Calculated properties

## P21/m HfS3(001) on P42/mnm MgF2(110)
r²SCAN+rVV10 with HSE06 band edges results
VBO (film relative to the substrate): 4.71 eV
CBO (film relative to the substrate): -2.98 eV

## Pnma BeAl2O4(010)/F-43m SiC(110)
r²SCAN+rVV10 with HSE06 band edges results
VBO (film relative to the substrate): -3.39 eV
CBO (film relative to the substrate): 2.79 eV

## I-42d AgAlTe2(110)/P4mm BaTiO3(210)
r²SCAN+rVV10 with HSE06 band edges results
VBO (film relative to the substrate): 2.63 eV
CBO (film relative to the substrate): 1.31 eV

## Fm-3m SrCl2(111)/P63/mmc MgMoN2(0001)
r²SCAN+rVV10 with HSE06 band edges results
VBO (film relative to the substrate): -5.47 eV
CBO (film relative to the substrate): -0.103 eV